First-principles data

amorphous La0.7Ba0.3O1.35/Si stack by dielectric-dependent PBE0 (remark: a learned potential made the glass; this method failed its lab check) → calculated band-gap energy of the gate insulator 4.658 eV
Ti(0001) on MgB-ended MgB2(10−14) (aluminium diboride structure) by r²SCAN+rVV10 → equilibrium interface separation deq 1.52 angstrom
P-3m1 HfS2(0001) on P-6m2 InSe(0001) by r²SCAN+rVV10 with HSE06 band edges → VBM of HfS2 relative to InSe -0.89 eV, CBM of HfS2 relative to InSe -0.14 eV
Li2O(111)/NbBO4(100) by r²SCAN+rVV10 with HSE06 band edges → VBM of Li2O relative to NbBO4 -0.52 eV, CBM of Li2O relative to NbBO4 1.84 eV